Simulation summary

## amorphous InGaZnO₄ with a low mass density of 4.75 g cm⁻³, Ga atom (bonded to 4 O; 3.48 Å from the defect) at an O vacancy holding one H (charge -1; as H on metal; the missing O was bonded to 1 In, 1 Ga and 2 Zn; nearest metals Zn at 1.7 Å, Ga at 2.0 Å, Zn at 2.3 Å, In at 2.5 Å and Zn at 3.2 Å)
r2SCAN results
remark: not checked against measurements; a learned potential made the glass; it may ionize in a larger cell; metals trap two of the electrons, and in HSE06 such forms are almost never as stable as charge +1; without the cell's charged background, about 0.2 eV higher per unit of positive charge; with the core hole its sign may differ
ΔEB(Ga 1s, initial state) with respect to the pristine-film Ga average: -0.22 eV
Ga 1s binding energy shift without final-state effects, relative to the same atom in the absence of the defect: -0.10 eV

## hydroxylated α-cristobalite SiO₂(101) (4.9 OH/nm², single silanols), etch step (*O)3Si(CH3) + HF(g) → (*O)2SiF(CH3) + *OH (HF breaking the Si-O back bond), 1.63 nm² slab model
RPBE//r2SCAN+rVV10 results
remark: r2SCAN+rVV10 missed its lab check on barriers
energy barrier from the adsorbed reactants to the transition state: 1.66 eV
barrier height relative to the separated reactants: 1.34 eV
reverse barrier: 0.14 eV